DFT results

r2SCAN with spin–orbit coupling + Boltzmann transport with a constant mean free path run on TaPtTe₅ (#63), structure optimized with r2SCAN, axes chosen so that c > b > a (remark: the same calculation in r2SCAN missed its lab check; without dispersion, so weakly bound layers or chains may lie too far apart; so anisotropic that a polycrystal's value can lie far from the mean) finished: initial slope dρ_H/dB of the ordinary Hall resistivity for B ∥ a at 295 K (negative if electron-like) = 15.3 ×10⁻¹⁰ m³/C, ordinary R_H at 295 K (H ∥ b, low-field limit, negative if electron-like) = 12.1 ×10⁻¹⁰ m³/C, normal Hall coefficient at 295 K in a weak magnetic field parallel to c (negative for n-type conduction) = 2.39 ×10⁻¹⁰ m³/C, direction-averaged ordinary low-field Hall coefficient R_H at 295 K (negative for electrons) = 9.91 ×10⁻¹⁰ m³/C
HSE06 on r2SCAN geometries run on silicon carbide (#216), cleavage along the (111) plane, cleavage between adjacent Si and C planes spaced 1.89 Å apart (remark: not checked against measurements; may be of another magnetic state; may depend on the slab's thickness) finished: relaxed cleavage energy (sum over both faces, 1×1 cell) = 7.17 J m-2
PBEsol + Boltzmann transport with a constant mean free path run on Ca2Pd2Cd (Immm), r2SCAN structure, axes a < b < c (remark: the same calculation in r2SCAN missed its lab check) finished: initial slope dρ_H/dB of the ordinary Hall resistivity for B ∥ a at 295 K (negative if electron-like) = 0.054 ×10⁻¹⁰ m³/C, ordinary R_H at 295 K (H ∥ b, low-field limit, negative if electron-like) = 0.055 ×10⁻¹⁰ m³/C, normal Hall coefficient at 295 K in a weak magnetic field parallel to c (negative for n-type conduction) = -0.712 ×10⁻¹⁰ m³/C, direction-averaged ordinary low-field Hall coefficient R_H at 295 K (negative for electrons) = -0.201 ×10⁻¹⁰ m³/C
optB88-vdW//r2SCAN+rVV10 run on clean (0001) surface of ruthenium, reaction HfI4 → HfI3* + I* at a full inhibitor layer of trimethoxy(propyl)silane (bound by Si(nPr)(OMe)3 → SiC6H15O3* + ½ H2; 1.9 per nm²), less one molecule per cell,, in-plane cell area 1.57 nm² (remark: not checked against measurements; an unconfirmed saddle) finished: E_TS relative to the separated reactants = -4.24 eV, transition-state energy relative to the adsorbed state = 0.21 eV, increase in TS energy caused by the inhibitor, relative to the uninhibited surface, each at its best site = 0.40 eV
ωB97M-V//r2SCAN+rVV10 run on SiOCH, modeled as methylated amorphous SiO₂ with 2.8 Si-CH₃ and 1.4 OH per nm², reaction O-H* + Ir(acac)3 → O-Ir(acac)2* + Hacac (Ir(acac)3 = tris(acetylacetonato)iridium) at a full inhibitor layer of (dimethylamino)trimethylsilane (bound by SiMe3(NMe2) + H* → SiC3H9* + C2H7N; 0.7 per nm²), in-plane cell area 1.45 nm² (remark: not checked against measurements; crowded by its periodic images; one patch of a glass that a learned potential made; the slab may have a lower form) finished: transition-state energy relative to the adsorbed state = 2.41 eV
r2SCAN-D4//ωB97X-D3(BJ) run on gaseous Ga(AsH3)⁻, triplet, anion of: (arsine)gallium (remark: the singlet is spin-contaminated, so the true gap is probably about twice this) finished: singlet–triplet electronic energy gap (E_S − E_T) = 0.12 eV
HSE06 (relaxed in HSE06) run on interstitial H₂ in amorphous In-Zn-O (In:Zn = 1:5), averaged over sites neighbouring voids (remark: a learned potential made the glass; not checked against measurements) finished: lowest elementary-step barrier from H₂ to a metal-bound hydrogen atom and a hydroxyl group in the 0 charge state = 0.47 eV, lowest barrier for an elementary H₂ migration step at charge 0 = 0.69 eV
ωB97M-V/C-PCM//B3LYP-D4 run on the aqueous cleavage of the In-As bond of In(OH)2(H2O)-AsH2 (a cluster model of InAs) by water (helped by NH3), 3 further explicit waters, etchant at 1 mol/L, an alternative to the lowest path found, hydrolysis (remark: this method missed its lab check; the metal has fewer neighbors than in many solids, so may react far more easily than its film; the metal may hold too few waters; ωB97M-V's barriers on metals are below measured ones) finished: Gibbs free energy barrier at 25 °C (largest rise from the reactants or any preceding minimum) = 137.0 kJ/mol
HSE06 on r2SCAN geometries run on amorphous InGaZnO₄ cooled from the melt at 3 K/ps, In atom (neighbours O at 2.10, 2.17, 2.20, 2.20 and 2.48 Å; nearest metal Ga at 2.93 Å; 1.89 Å from the defect) at an O vacancy (charge +1; the missing O was bonded to 2 In and 1 Ga; nearest metals Ga at 1.7 Å, In at 1.9 Å, In at 2.4 Å, Zn at 3.2 Å and Zn at 3.3 Å) (remark: not checked against measurements; a learned potential made the glass; this method's Ga and In couplings were 30 to 70% too small in two measured radicals; the isotropic part lacks core polarization; this form is never the stable one in HSE06) finished: ¹¹⁵In isotropic hyperfine coupling constant = 1141 MHz, ¹¹⁵In A-tensor principal value (smallest by absolute value) = 1078 MHz, ¹¹⁵In hyperfine interaction along the principal axis of second-strongest coupling = 1081 MHz, ¹¹⁵In HFCC (largest-magnitude principal component) = 1263 MHz
r2SCAN ΔSCF on r2SCAN+rVV10 geometries run on bare Si(100) in the p(2×2) buckled-dimer reconstruction, Br atom (in Br3Si; bonded to Si; one of 3 alike) of reacted SiBr4 (split into Br3Si (on Si) and Br (on Si)), areal coverage of 0.85 per square nanometer (remark: its lab check passed, but had no case like this; other products may be lower) finished: E_B(Br 3d5/2) (adsorbate-free surface E_vac = 0, calibrated to one experimental line) = 74.88 eV
r2SCAN+rVV10 run on freestanding Hf₀.₅Zr₀.₅O₂ membrane with (100) faces and 6 cation layers, derived from the polar oIII polymorph (Pca2_1), P ∥ c, alternating Hf/Zr planes, 2 HF(ads)/26 Å² on each face (remark: not checked against measurements) finished: mean cation q_Bader (cation layer 1 from the +P face) = 2.72 e, mean cation q_Bader (cation layer 2 from the +P face) = 2.67 e, mean cation q_Bader (cation layer 3 from the +P face) = 2.67 e, mean cation q_Bader (cation layer 4 from the +P face) = 2.67 e, mean cation q_Bader (cation layer 5 from the +P face) = 2.67 e, mean cation q_Bader (cation layer 6 from the +P face) = 2.72 e
transition-state theory on optB88-vdW//r2SCAN+rVV10 run on OH-terminated amorphous HfO₂ (6.7 OH nm⁻²), reaction HfCl4 → HfCl3* + Cl* at a full inhibitor layer of trimethoxy(phenyl)silane (bound by SiPh(OMe)3 + H* → SiC8H11O2* + CH4O; 2.5 per nm²), 1.19 nm² supercell, gas pressure 10 Pa (remark: not checked against measurements; an unconfirmed saddle; one patch of a glass that a learned potential made; the product can fall back, so it assumes a further step that takes 1 s; with estimated vibrations) finished: log10 of the net rate per site in s⁻¹ at 150 °C, ignoring competing reactions = -20.9, log10 of the net rate per site in s⁻¹ at 250 °C, ignoring competing reactions = -19.5, log10 of the net rate per site in s⁻¹ at 350 °C, ignoring competing reactions = -18.5
B2GP-PLYP-D3(BJ)//ωB97X-D3(BJ) run on gaseous ZnCl2(PH3), name: dichloro(phosphine)zinc (remark: not checked against measurements; DFT may falsely share the charge between the ion's pieces) finished: adiabatic ionization energy (AIE) with the cation as a loose complex of fragments = 9.52 eV
DFT (r2SCAN) run on amorphous In-Ga-Zn-O (In:Ga:Zn = 3:1:1), Zn atom (bonded to 4 O; 3.71 Å from the defect) at an O vacancy holding two H (charge +2; as one H on metal and a hydroxyl; the missing O was bonded to 3 In and 1 Ga; nearest metals Ga at 1.7 Å, In at 2.3 Å, In at 2.6 Å, In at 2.9 Å and In at 3.3 Å) (remark: such values missed their lab check; a learned potential made the glass) finished: ⁶⁷Zn quadrupole coupling constant (C_Q) = 35.7 MHz, quadrupolar asymmetry = 0.67
PBE0-D3(BJ) run on gas-phase reaction Sn(tBu)(NMe2)3 + NH3 → Sn(NH2)(NMe2)3 + isobutane (remark: not checked against measurements; the barrier from the reactants' complex may be much higher) finished: enthalpy of activation at 298 K (one step, relative to separated reactants) = 177.8 kJ/mol, ΔS‡ (298 K, 1 bar), one step, relative to separated reactants = -156 J/(mol K)
DFT (r2SCAN) run on amorphous In-Ga-Zn-O (In:Ga:Zn = 4:2:3), O atom (neighbours Ga at 1.86 Å (which has 4 O), In at 2.18 Å (6 O), In at 2.18 Å (6 O)), non-defective cell, melt-quench realization 5 (remark: not checked against measurements; a learned potential made the glass) finished: ΔE_B(O 1s, initial state) with respect to the pristine-film O average = 0.32 eV